First-principles data

Task: estimate the LAK on r²SCAN geometries result for the O atom (of those within 4 Å) whose 1s level changes most at an O vacancy (charge 0) in a-InGaZnO4 (cooling rate 3 K/ps) (remark: such values missed their lab check; a learned potential made the glass; some sites may ionize in a larger cell; some sites include a lasting rearrangement of the glass).
Answer: mean absolute ¹⁷O NQCC (C_Q) of 31 oxygen sites 3.70 MHz, smallest absolute ¹⁷O quadrupole coupling constant C_Q among 31 sites 1.38 MHz, maximum absolute nuclear quadrupole coupling constant C_Q of oxygen-17 among 31 sites 5.37 MHz, 1σ dispersion in the magnitude of C_Q (e²qQ/h) for ¹⁷O over 31 sites 1.08 MHz and mean magnitude of the ¹⁷O quadrupolar coupling constant C_Q over the 5 sites coordinated by 1 In and 2 Ga 4.83 MHz